r2SCAN run on Bi2O9W2 [Pbcn], V(W)[0] defect, W-rich finished: energy of formation = 13.3 eV
r²SCAN+rVV10 with HSE06 band edges run on BiS3Sc [P21/m], V(S) defect, site 2e at 0.73 0.25 0.97 (remark: further charges may be stable) finished: free-to-bound emission linewidth at room temperature (electron capture in charge state +2) = 0.35 eV